Within LDA, monoclinic ordered Al0.25Ga0.75P0.5Sb0.5 (C2) (-3% isotropic strain within the (100) plane) is found to have a ΔE vs. the undeformed cell of 16.04 meV/atom and an average of the two in-plane principal stresses (tension taken as positive) of -3.785 GPa.
Within GGA-PBEsol, rhombohedral ordered Hg0.25Zn0.75S0.75Se0.25 (R3m) (remark: doubtful) is found to have a static dielectric constant κ of 11.8.
SnHg2Se2Te (Imm2) was studied in r²SCAN (remark: doubtful: it relaxed to a cell whose proportions differ from the given one's by over 8%), where its formation energy from the elements equals -0.19 eV atom⁻¹.
Within PET-OMAD-S (machine-learned potential), rhombohedral ordered Sn0.1875Si0.3125Ge0.5 (R3m) is found to have a lowest zone-centre optic mode frequency (negative when imaginary) of 25.76 1/cm, a lattice thermal conductivity at room temperature, averaged over x, y and z of 13.16 W/m-K, a κ_lat ⊥ c at room temperature of 16.05 W/m-K, a c-axis κ_lat at room temperature of 7.373 W/m-K and a κl,avg (300 K, no isotope scattering) of 14.50 W/m-K.
lonsdaleite Ge (+1.6% isotropic strain within the (0001) plane) was studied in MS-PBEl, where its ΔE vs. the undeformed cell equals 8.375 meV/atom and its average of the two in-plane principal stresses (tension taken as positive) equals 3.454 GPa.
cubic Zn3Zr (Pm-3m) was studied in HSE (remark: doubtful: it includes the strain energy of another functional's geometry), where its formation energy from the elements equals -0.25 eV atom⁻¹.
Al4P2AsSb (Amm2) (+1.5% biaxial strain in the (001) plane) was studied in GFN1-xTB (tight binding), where its ΔE vs. the undeformed cell equals 2.614 meV/atom and its average of the two in-plane principal stresses (tension taken as positive) equals 1.245 GPa.
hexagonal AlB2N3 (P63mc) (-0.5% isotropic strain within the (0001) plane) was studied in r²SCAN, where its ΔE vs. the undeformed cell equals 0.959 meV/atom and its average of the two in-plane principal stresses (tension taken as positive) equals -3.644 GPa.
Within GGA-PBEsol, trigonal O6Os2Sr (P-31m) is found to have a formation energy from the elements of -1.53 eV atom⁻¹.
tetragonal ordered CsMgP0.5As0.5 (P4mm) was studied in LAK (remark: doubtful), where its orientationally averaged effective hole mass (harmonic average) equals 0.890 m0.
tetragonal ordered In0.5Ga0.5As0.5Sb0.5 (P4mm) ((001) in-plane biaxial strain of +1.5%, no out-of-plane cell relaxation) was studied in r²SCAN, where its average nearest-neighbor distance equals 2.667 Å, its distance from gallium to the closest atom in its first coordination shell equals 2.733 Å and its longest Ga bond length in the first coordination shell equals 2.816 Å.
Within vdW-DF, Sc2CS (R3m) (+2% biaxial strain in the (0001) plane) is found to have an average volume per atom of 16.5 Å³ per atom.